First-principles data

According to transition-state theory on r2SCAN+rVV10, one CO molecule in H-free amorphous silicon oxycarbide with 9 at.% C (Si$_{42}$C$_{10}$O$_{64}$ model) (in one cell's bottleneck window, ringed by 6 Si, 1 C and 5 O, centered 1.78 Å from the nearest glass atom before guest insertion, minimum guest–host separation 2.30 Å (C–O)) (remark: not checked against measurements; the glass is a bond-switching model; for the intact gas, which may also react with the glass; uncertain by an order of magnitude or more; a real film may be far more permeable) has a decadic logarithm of the gas permeability coefficient in mol·m⁻¹·s⁻¹·Pa⁻¹ for that cell at infinite dilution and 25 °C of -59.4, a decadic logarithm of the gas permeability coefficient in mol·m⁻¹·s⁻¹·Pa⁻¹ for that cell at infinite dilution and 200 °C of -43.4, a decadic logarithm of the gas permeability coefficient in mol·m⁻¹·s⁻¹·Pa⁻¹ for that cell at infinite dilution and 400 °C of -35.3 and a decadic logarithm of the gas permeability coefficient in mol·m⁻¹·s⁻¹·Pa⁻¹ for that cell at infinite dilution and 900 °C of -26.9. According to transition-state theory on r2SCAN+rVV10, one HCl molecule in a-SiO$_2$ with a low mass density (bottleneck of one cell, ring = 9 Si + 9 O, d(bottleneck center–nearest atom) = 2.72 Å in the unperturbed host, guest–host d$_{min}$ = 2.71 Å for H···O) (remark: not checked against measurements; the glass is a bond-switching model; the top is approximate, as no saddle converged; uncertain by an order of magnitude or more; a real film may be far more permeable) has a decadic logarithm of the gas permeability coefficient in mol·m⁻¹·s⁻¹·Pa⁻¹ for that cell at infinite dilution and 200 °C of -13.5, a decadic logarithm of the gas permeability coefficient in mol·m⁻¹·s⁻¹·Pa⁻¹ for that cell at infinite dilution and 400 °C of -13.7 and a decadic logarithm of the gas permeability coefficient in mol·m⁻¹·s⁻¹·Pa⁻¹ for that cell at infinite dilution and 900 °C of -13.8.